Calculated properties

Calculations on AgAu7CuSn2 in Cm, no. 8 with GGA-PBEsol (remark: doubtful: the cell and its end members may not have kept one structure) yield an energy of mixing ΔE_mix (reference states: Au8CuSn2 and Ag8CuSn2, both in space group C2/m) of -9.454 meV per atom.